First-principles data

NiLaO$_{6}$I(11$\bar{2}$0) surface (P312, No. 149), 10.4 Å thick layer
functional: r2SCAN
max. atomic spin moment m$_{s}$: 0.901 μ_B